Task: estimate the HISS result for a normal Si–Si bond carrying an added S atom close to the Si(001)/SiO$_2$ interface (in the amorphous SiO$_2$, 0.2 Å away from interface 2) (remark: one site in one model; shallow levels aren't counted; includes a wider rearrangement of the stack).
Answer: stable charge across the gap of Si 0.00 e